First-principles data

Ag$_{2}$Ga$_{2}$TeS$_{3}$ (space group C2) was studied in G0W0 from r2SCAN (with r2SCAN's spin-orbit coupling added), where its minimum vertical band gap from one-shot GW with spin-orbit coupling equals 1.97 eV and its computed offset of the smallest direct gap above the band gap in G0W0 with SOC equals 0.00 eV. Within G0W0 from r2SCAN (with r2SCAN's spin-orbit coupling added), Sr5(AsO4)3F (space group P63/m) is found to have a minimum vertical band gap from one-shot GW with spin-orbit coupling of 7.40 eV and a computed offset of the smallest direct gap above the band gap in G0W0 with SOC of 0.04 eV. Within G0W0 from r2SCAN (with r2SCAN's spin-orbit coupling added), CaInO(BO3) (space group Pnma) is found to have a minimum vertical band gap from one-shot GW with spin-orbit coupling of 5.52 eV and a computed offset of the smallest direct gap above the band gap in G0W0 with SOC of 0.00 eV. Within G0W0 from r2SCAN, Al$_{3}$BN$_{4}$ (space group Cm) is found to have a minimum vertical band gap from one-shot GW with spin-orbit coupling of 5.98 eV and a computed offset of the smallest direct gap above the band gap in G0W0 with SOC of 0.00 eV. AgZnInTe$_{3}$ (space group I$\bar{4}$2d) was studied in G0W0 from r2SCAN (with r2SCAN's spin-orbit coupling added), where its minimum vertical band gap from one-shot GW with spin-orbit coupling equals 1.07 eV and its computed offset of the smallest direct gap above the band gap in G0W0 with SOC equals 0.00 eV. monoclinic AlNbO4 (space group C2/m) was studied in G0W0 from r2SCAN (with r2SCAN's spin-orbit coupling added), where its minimum vertical band gap from one-shot GW with spin-orbit coupling equals 6.28 eV and its computed offset of the smallest direct gap above the band gap in G0W0 with SOC equals 0.22 eV. Cd$_{5}$Te$_{4}$Se (space group P3m1) was studied in G0W0 from r2SCAN (with r2SCAN's spin-orbit coupling added), where its minimum vertical band gap from one-shot GW with spin-orbit coupling equals 1.10 eV and its computed offset of the smallest direct gap above the band gap in G0W0 with SOC equals 0.00 eV. Within G0W0 from r2SCAN (with r2SCAN's spin-orbit coupling added), CdAl4As4Se (space group R3m) is found to have a minimum vertical band gap from one-shot GW with spin-orbit coupling of 2.54 eV and a computed offset of the smallest direct gap above the band gap in G0W0 with SOC of 0.01 eV. Ca$_{2}$ZnN$_{2}$ (space group I4/mmm) was studied in G0W0 from r2SCAN (with r2SCAN's spin-orbit coupling added), where its minimum vertical band gap from one-shot GW with spin-orbit coupling equals 2.28 eV and its computed offset of the smallest direct gap above the band gap in G0W0 with SOC equals 0.40 eV. orthorhombic calcium hafnate was studied in G0W0 from r2SCAN (with r2SCAN's spin-orbit coupling added), where its minimum vertical band gap from one-shot GW with spin-orbit coupling equals 6.82 eV and its computed offset of the smallest direct gap above the band gap in G0W0 with SOC equals 0.00 eV. Cd$_{4}$TeSe$_{3}$ (space group I$\bar{4}$2m) was studied in G0W0 from r2SCAN (with r2SCAN's spin-orbit coupling added), where its minimum vertical band gap from one-shot GW with spin-orbit coupling equals 1.50 eV and its computed offset of the smallest direct gap above the band gap in G0W0 with SOC equals 0.00 eV. Within G0W0 from r2SCAN (with r2SCAN's spin-orbit coupling added), BiAuO$_{2}$ (space group P2$_{1}$/m) is found to have a minimum vertical band gap from one-shot GW with spin-orbit coupling of 2.47 eV and a computed offset of the smallest direct gap above the band gap in G0W0 with SOC of 0.71 eV. Within G0W0 from r2SCAN (with r2SCAN's spin-orbit coupling added), zinc-blende GaN (space group F-43m) is found to have a minimum vertical band gap from one-shot GW with spin-orbit coupling of 3.37 eV and a computed offset of the smallest direct gap above the band gap in G0W0 with SOC of 0.00 eV. ZnIn$_{2}$SnP$_{4}$ (space group I$\bar{4}$) was studied in G0W0 from r2SCAN (with r2SCAN's spin-orbit coupling added), where its minimum vertical band gap from one-shot GW with spin-orbit coupling equals 1.50 eV and its computed offset of the smallest direct gap above the band gap in G0W0 with SOC equals 0.00 eV. Mg$_{5}$SeS$_{4}$ (space group I4/mmm) was studied in G0W0 from r2SCAN (with r2SCAN's spin-orbit coupling added), where its minimum vertical band gap from one-shot GW with spin-orbit coupling equals 4.56 eV and its computed offset of the smallest direct gap above the band gap in G0W0 with SOC equals 0.15 eV. HgTl$_{2}$O (space group R3m) was studied in G0W0 from r2SCAN (with r2SCAN's spin-orbit coupling added), where its minimum vertical band gap from one-shot GW with spin-orbit coupling equals 1.20 eV and its computed offset of the smallest direct gap above the band gap in G0W0 with SOC equals 0.10 eV. Cd$_{2}$SnSiP$_{4}$ (space group I$\bar{4}$) was studied in G0W0 from r2SCAN (with r2SCAN's spin-orbit coupling added), where its minimum vertical band gap from one-shot GW with spin-orbit coupling equals 1.97 eV and its computed offset of the smallest direct gap above the band gap in G0W0 with SOC equals 0.00 eV. Sc$_{2}$SnTe$_{4}$ (space group C2/m) was studied in G0W0 from r2SCAN (with r2SCAN's spin-orbit coupling added), where its minimum vertical band gap from one-shot GW with spin-orbit coupling equals 1.22 eV and its computed offset of the smallest direct gap above the band gap in G0W0 with SOC equals 0.63 eV. MgGa$_{2}$SiN$_{4}$ (space group Pmn2$_{1}$) was studied in G0W0 from r2SCAN (with r2SCAN's spin-orbit coupling added), where its minimum vertical band gap from one-shot GW with spin-orbit coupling equals 5.06 eV and its computed offset of the smallest direct gap above the band gap in G0W0 with SOC equals 0.08 eV. YSc$_{3}$O$_{6}$ (space group P2$_{1}$/m) was studied in G0W0 from r2SCAN (with r2SCAN's spin-orbit coupling added), where its minimum vertical band gap from one-shot GW with spin-orbit coupling equals 4.91 eV and its computed offset of the smallest direct gap above the band gap in G0W0 with SOC equals 0.00 eV. In$_{2}$Te$_{2}$Se (space group Cc) was studied in G0W0 from r2SCAN (with r2SCAN's spin-orbit coupling added), where its minimum vertical band gap from one-shot GW with spin-orbit coupling equals 1.75 eV and its computed offset of the smallest direct gap above the band gap in G0W0 with SOC equals 0.00 eV. Within G0W0 from r2SCAN (with r2SCAN's spin-orbit coupling added), PbSc$_{2}$Te$_{4}$ (space group Pnma) is found to have a minimum vertical band gap from one-shot GW with spin-orbit coupling of 1.50 eV and a computed offset of the smallest direct gap above the band gap in G0W0 with SOC of 0.32 eV. Within G0W0 from r2SCAN (with r2SCAN's spin-orbit coupling added), perrierite-type Sr$_{4}$Ti$_{5}$Si$_{4}$O$_{22}$ (space group C2/m) is found to have a minimum vertical band gap from one-shot GW with spin-orbit coupling of 4.51 eV and a computed offset of the smallest direct gap above the band gap in G0W0 with SOC of 0.01 eV. Within G0W0 from r2SCAN (with r2SCAN's spin-orbit coupling added), scheelite-type calcium selenate is found to have a minimum vertical band gap from one-shot GW with spin-orbit coupling of 7.08 eV and a computed offset of the smallest direct gap above the band gap in G0W0 with SOC of 0.04 eV.